Calculated properties

crystal; space group; system; functional; density of states within about 0.4 eV of the Fermi level [states/eV per atom]; spin polarisation near the Fermi level [%]; largest spin moment on one atom [μB]
ordered CrRuFeIn0.5Ga0.5; P-4m2, tetragonal; m/n superlattice, m = 1, n = 1; optB86b-vdW; 0.996; 66.04; 1.840